{"compound": "Cu7Al", "space_group": "#225", "system": "neutral Al on the Cu site (AlCu) (next to 2 Al and 10 Cu), 32-atom supercell, Cu-rich conditions", "method": "DFT-PBEsol", "defect formation energy [eV]": 0.43}
{"compound": "B2 VRu", "space_group": "#221", "system": "Pd-on-vanadium substitution (Pd_V), 25% Pd-doped", "method": "EV93", "density of states within about 0.4 eV of the Fermi level [states/eV per atom]": 0.975}
{"compound": "Sc3RuAl3Sn2 (10-10) surface", "space_group": "#189", "system": "film thickness 12.0 Å", "method": "r2SCAN+rVV10", "surface energy [J/m²]": 1.37}
{"compound": "ScAlAs2S8", "space_group": "#81", "method": "r2SCAN+D3(BJ)-ATM", "calculated band gap [eV]": 1.64}
{"compound": "HfPdCu (110) surface", "space_group": "#107", "system": "film thickness 9.5 Å", "method": "DFT (LDA)", "remark": "doubtful: it includes the strain energy of another functional's geometry", "surface energy [J/m²]": 1.87}
{"compound": "Hf2NbVN4", "space_group": "Cm", "method": "SevenNet-l3i5 (machine-learned potential)", "shear modulus (Hill average) [GPa]": 91.82, "Young's modulus (Hill average) [GPa]": 245.2, "Poisson's ratio (Hill average)": 0.335, "longitudinal speed of sound in a polycrystal [km/s]": 5.896, "transverse speed of sound in a polycrystal [km/s]": 2.934, "elastic Debye temperature [K]": 442.9}
{"compound": "Zn2GaPN4 (100) surface", "space_group": "#82", "system": "film thickness 8.9 Å", "method": "vdW-DF2", "ionization potential [eV]": 6.61}
{"compound": "Co3Ni2Si10", "space_group": "I4/mmm", "system": "Zn substituting for Si (site 1 of 3), 5% Zn", "method": "SOGGA", "density of states within about 0.4 eV of the Fermi level [states/eV per atom]": 0.276}
{"compound": "Pb4SnS3Se2", "space_group": "#44", "system": "neutral Pb on the Se site (PbSe) (next to 6 Pb), pure-element reservoirs, 30-atom supercell", "method": "DFT (LDA)", "remark": "doubtful: it includes the strain energy of another functional's geometry", "defect formation energy [eV]": 2.41}
{"compound": "AgAl", "system": "film with its surfaces parallel to the (100) planes, ~9 Å thick ({110} of the parent cubic lattice), outermost Al replaced by Sn", "method": "DFT-r2SCAN", "work function [eV]": 4.18}
{"compound": "Ba2Ca2SbBiS (100) surface", "space_group": "#107", "system": "film thickness 5.2 Å", "method": "mBEEF", "remark": "doubtful: it includes the strain energy of another functional's geometry", "surface energy [J/m²]": 0.43}
{"compound": "ScRu2Ga2", "space_group": "P4/mbm", "system": "neutral Sc-on-Ga antisite, 30-atom cell", "method": "DFT-HSE06", "density of states within about 0.4 eV of the Fermi level [states/eV per atom]": 0.321}